r2SCAN run on ordered PbSn2Se1.5Te1.5 in P2/m, Au_Sn center (site 2 of 2), substituted fraction x = 1/8 (remark: doubtful: the cells may differ in a second way, such as a distortion that only some of them made, so their differences needn't come from the stated change) finished: unit-cell parameter a = 7.602 Å, lattice constant b = 4.377 Å, c = 10.94 Å, average distance from the impurity site to the 6 nearest atoms = 3.048 Å, change in average atomic volume = -0.637 %